First-principles data

Within derived from the RPA on the volume (on r²SCAN's orbitals), CuN2Re in P63/mmc is found to have a density by the RPA of 10.77 g/cm³.

Within derived from the RPA on the volume (on r²SCAN's orbitals), Ba2LaO6Pa in Fm-3m is found to have a density by the RPA of 6.64 g/cm³.

Within derived from the RPA on the volume (on r²SCAN's orbitals), HRe3Se4 in C2/m is found to have a density by the RPA of 8.94 g/cm³.

Within derived from the RPA on the volume (on r²SCAN's orbitals), Hf3O4H4 in P21/m is found to have a density by the RPA of 10.42 g/cm³.

Within derived from the RPA on the volume (on r²SCAN's orbitals), Ga3OsU2 in P63/mmc is found to have a density by the RPA of 13.77 g/cm³.